| Crystal | Case | Theory | Remark | Ionisation energy (from the bulk band edge, polarization's positive face) [eV] | Ionisation energy (from the bulk band edge, polarization's negative face) [eV] |
|---|---|---|---|---|---|
| a free-standing (101) film of 8 cation layers cut from polar orthorhombic (Pca21) HfO2 | polar axis c, with 1 H2O taken up on each face and 1 × (H⁺ taken off on the positive face and H⁺ added on the negative face) per 36 Å² cell | r²SCAN+rVV10 | the same calculation in HSE06 missed its lab check; sensitive to the arrangement of H; the k-mesh can miss a band edge | 6.37 | 6.63 |